{"formula": "ZrFe2Sn", "sg": "No. 225", "xc": "WC", "shear modulus (Hill average) [GPa]": 106.0, "Young's modulus (Hill average) [GPa]": 268.2, "elastic constant C11 [GPa]": 333.2, "elastic constant C12 [GPa]": 118.1, "elastic constant C44 [GPa]": 105.0, "Poisson's ratio (Hill average)": 0.265}